When MgSnSb2 (I-42d) is calculated with r2SCAN+rVV10, the proportion of the equilibrium crystal habit covered by {001} faces is 0.0 %. We ran r2SCAN+rVV10 on Li$_{2}$Ni$_{2}$C (P4/mmm, tetragonal) and found that its proportion of the equilibrium crystal habit covered by {001} faces is 29.2 %. When Hf3Sb (I-4) is calculated with r²SCAN, the proportion of the equilibrium crystal habit covered by {001} faces is 6.1 %. When AgGaTe2 (I-42d) (face: (0 0 1)) is calculated with r²SCAN, the proportion of the equilibrium crystal habit covered by {001} faces is 0.0 %. When LiNiIn$_{4}$ (I4/mcm, tetragonal) is calculated with r2SCAN+rVV10, the proportion of the equilibrium crystal habit covered by {001} faces is 9.3 %. We ran r²SCAN on FeCo$_{8}$ (I4/mmm, tetragonal) (face: (0 0 1)) and found that its proportion of the equilibrium crystal habit covered by {001} faces is 9 %. When ScSnO (P4/nmm, tetragonal) is calculated with r²SCAN (remark: with most of the surface rearranged), the proportion of the equilibrium crystal habit covered by {001} faces is 0.0 %. When CuZn$_{2}$GaTe$_{4}$ (I$\bar{4}$2m, tetragonal) is calculated with r2SCAN+rVV10, the proportion of the equilibrium crystal habit covered by {001} faces is 2.3 %.